{"formula": "restructured clean β-Si₃N₄(0001) after N-to-Cl exchange of 2.7 N nm⁻² at 3 Cl per N removed", "case": "reaction N(surface) + 3 HCl(g) → 3 Cl(surface) + NH3(g), surface unit cell of 1.50 nm²", "xc": "(RPA+rSE)@PBEsol//r2SCAN+rVV10", "remark": "not checked against measurements; a rebuilt layer, which a real surface needn't reach; its edge-sharing tetrahedra may be unusually reactive", "mean reaction energy (from zero up to this coverage) [eV]": -5.04}